{"compound": "amorphous InGaZnO4 (cooled at 270 K/ps)", "system": "O atom (bonded to 1 In, 2 Ga and 1 Zn; 2.89 Å from the defect) at interstitial H (charge -1; as H on metal; nearest metals Zn at 1.7 Å, In at 1.9 Å, Zn at 2.6 Å, Ga at 2.8 Å and Ga at 3.0 Å)", "method": "r2SCAN", "remark": "not checked against measurements; a learned potential made the glass; usually not the lowest form at this charge; without the cell's charged background, about 0.2 eV higher per unit of positive charge; with the core hole its sign may differ", "initial-state O 1s core-level binding energy shift relative to the O average in the defect-free film [eV]": 0.47, "initial-state O 1s core-level binding energy shift relative to the same atom in the defect-free structure [eV]": -0.13}